Crystal & Symmetry & Case & Method & Surface energy [J/m²] \\
\hline
SrAc3 & Pm-3m & (100) surface & DFT (PBE) & 0.59 \\
BaCa2Pt3 & Cmcm & (010) surface & r²SCAN+rVV10 & 0.42 \\
C14 Laves phase ScRe$_2$ & - & (10-10) surface plane & DFT (PBE) & 2.50 \\
Ca$_6$GaAsO$_2$ & Fm-3m, no. 225 & (110) surface plane, another cut & r2SCAN meta-GGA & 1.22 \\
AcH$_3$ & Fm-3m, no. 225 & (110) surface plane & r²SCAN+rVV10 & 0.97 \\
beta-HgCrO$_4$ & - & (112) surface plane, no spin & r²SCAN+rVV10 & 0.38 \\
BeB$_2$C$_2$ & Pmmn, no. 59 & (100) surface plane & r²SCAN+rVV10 & 1.24 \\
YAlO3 & R-3c & (11-20) surface & r2SCAN meta-GGA & 1.52 \\
CaN & C2/m, no. 12 & (001) surface plane & r²SCAN+rVV10 & 0.87 \\
Zr$_2$MoTc & Fm-3m, no. 225 & (110) surface plane & r²SCAN+rVV10 & 2.40 \\
AcTe & Pm-3m, no. 221 & (211) surface plane & r²SCAN+rVV10 & 0.82 \\
NaCoS$_2$ & P-3m1, no. 164 & (10-11) surface plane, no spin & r²SCAN+rVV10 & 0.86 \\
CrBe$_3$ & Pm-3m, no. 221 & (111) surface plane, no spin & DFT (PBE) & 3.19 \\
Ba$_2$Pd$_2$P$_2$H & P2$_1$, no. 4 & (10-1) surface plane & r2SCAN meta-GGA & 0.59 \\
BaCuSi & P6$_3$/mmc, no. 194 & (10-11) surface plane & r2SCAN meta-GGA & 0.78 \\
LiAlGe & P4/nmm & (001) surface & r2SCAN meta-GGA & 0.37 \\
HgZrTe$_2$ & P-3m1, no. 164 & (0001) surface plane & r²SCAN+rVV10 & 0.18 \\
WS$_3$ & P2$_1$/m, no. 11 & (10-2) surface plane & r²SCAN+rVV10 & 0.24 \\
CaAuPb & Pnma, no. 62 & (101) surface plane, another cut & r2SCAN meta-GGA & 0.74 \\
YScNi$_2$ & Fm-3m, no. 225 & (211) surface plane, no spin & DFT (PBE) & 1.29 \\
Mg$_2$AlTeI$_5$ & Cm, no. 8 & (130) surface plane & r²SCAN+rVV10 & 0.17 \\
β-InGaO$_3$ & - & (100) surface plane & r²SCAN+rVV10 & 0.76 \\
La2PtAu & Fm-3m & (211) surface & r²SCAN+rVV10 & 1.03 \\
AcPdGaSi2 & I4mm & (100) surface & r2SCAN meta-GGA & 0.96 \\
CaRh$_2$B$_2$ & Fddd, no. 70 & (101) surface plane & r2SCAN meta-GGA & 1.63 \\
In$_3$SnI$_5$ & P-3m1, no. 164 & (20-21) surface plane & r²SCAN+rVV10 & 0.15 \\
PrFeSi2 & P21/m & (001) surface & r2SCAN meta-GGA & 1.38 \\
L12 LaSn3 & Pm-3m & (110) surface & DFT (PBE) & 0.62 \\
Ca$_2$Ir$_3$Si & R-3m, no. 166 & (0001) surface plane & r2SCAN meta-GGA & 1.21 \\
Mg$_2$Ga & I4/mmm, no. 139 & (001) surface plane & r2SCAN meta-GGA & 0.78 \\
ThGe$_2$ & P6/mmm, no. 191 & (10-11) surface plane & r²SCAN+rVV10 & 0.91 \\
ErPt$_2$Si$_2$ & I4/mmm, no. 139 & (103) surface plane & r2SCAN meta-GGA & 1.22 \\